## Y2Ge3N4O3, film with its surfaces parallel to the (100) planes, about 8 Å thick, orientation given in the ordered crystal's axes, with arsenic in place of the outermost nitrogen
PBEsol results
mean nearest-neighbour (NN) spacing: 1.946 angstrom
vertical distance between the top and bottom atoms: 8.283 angstrom
nearest-neighbor distance between a substituted site and the rest of the film: 2.548 angstrom

## TaSn, (001) film, about 11 Å thick, with Ga for the outermost Sn
PBEsol results
mean nearest-neighbour (NN) spacing: 2.739 angstrom
vertical distance between the top and bottom atoms: 8.720 angstrom
nearest-neighbor distance between a substituted site and the rest of the film: 2.712 angstrom

## h-boron nitride in No. 194, ultrathin sheet, thickness of 5 layers
r²SCAN+rVV10 results
mean nearest-neighbour (NN) spacing: 1.445 angstrom
vertical distance between the top and bottom atoms: 13.10 angstrom
avg. interlayer spacing: 3.275 angstrom

## Nb2TiAs (110) in No. 82, 14.4 Å thick
r²SCAN results
mean nearest-neighbour (NN) spacing: 2.610 angstrom
film thickness (nucleus to nucleus): 12.57 angstrom
closest atom–atom distance: 2.552 angstrom

## ZnLiCl3 in No. 36, ultrathin sheet, thickness of 3 layers
r²SCAN+D3(BJ) results
mean nearest-neighbour (NN) spacing: 2.290 angstrom
vertical distance between the top and bottom atoms: 26.65 angstrom
avg. interlayer spacing: 9.590 angstrom

## RhCo4 in I4/mmm, (101) surface, 10.1 Å film
PBEsol results
mean nearest-neighbour (NN) spacing: 2.399 angstrom
film thickness (nucleus to nucleus): 9.140 angstrom
closest atom–atom distance: 2.328 angstrom

## Al2Ga3SbN3As3 (10-10) in No. 157, 10.3 Å thick
r²SCAN results
mean nearest-neighbour (NN) spacing: 2.080 angstrom
film thickness (nucleus to nucleus): 10.55 angstrom
closest atom–atom distance: 1.816 angstrom

## La3ZnIn2 in P4/mmm, (110) surface, 8.0 Å film
r²SCAN results
mean nearest-neighbour (NN) spacing: 3.292 angstrom
film thickness (nucleus to nucleus): 5.371 angstrom
closest atom–atom distance: 3.161 angstrom

## InTi4 (010) in No. 71, 5.8 Å thick
r²SCAN results
mean nearest-neighbour (NN) spacing: 2.796 angstrom
film thickness (nucleus to nucleus): 4.229 angstrom
closest atom–atom distance: 2.728 angstrom

## Au2CaBaAs2 (11-20) in No. 164, 6.7 Å thick
PBEsol results
mean nearest-neighbour (NN) spacing: 2.731 angstrom
film thickness (nucleus to nucleus): 4.791 angstrom
closest atom–atom distance: 2.519 angstrom

## Bi2AuSr (100) in No. 129, 7.1 Å thick
r²SCAN results
mean nearest-neighbour (NN) spacing: 3.096 angstrom
film thickness (nucleus to nucleus): 5.396 angstrom
closest atom–atom distance: 2.840 angstrom

## Pd6Ca2As3 (10-10) in No. 189, 12.6 Å thick
r²SCAN results
mean nearest-neighbour (NN) spacing: 2.548 angstrom
film thickness (nucleus to nucleus): 11.35 angstrom
closest atom–atom distance: 2.448 angstrom

## SnIrHf (110) in No. 216, 6.7 Å thick
r²SCAN results
mean nearest-neighbour (NN) spacing: 2.643 angstrom
film thickness (nucleus to nucleus): 4.800 angstrom
closest atom–atom distance: 2.573 angstrom

## GaFe6 (10-11) in No. 166, 10.2 Å thick
r²SCAN results
mean nearest-neighbour (NN) spacing: 2.381 angstrom
film thickness (nucleus to nucleus): 9.514 angstrom
closest atom–atom distance: 2.311 angstrom

## Sn2AgPd2 (10-10) in No. 164, 3.9 Å thick
r²SCAN results
mean nearest-neighbour (NN) spacing: 2.621 angstrom
film thickness (nucleus to nucleus): 2.607 angstrom
closest atom–atom distance: 2.592 angstrom

## rock-salt yttrium monoselenide (001), 5.7 Å thick
r²SCAN results
mean nearest-neighbour (NN) spacing: 2.883 angstrom
film thickness (nucleus to nucleus): 3.471 angstrom
closest atom–atom distance: 2.883 angstrom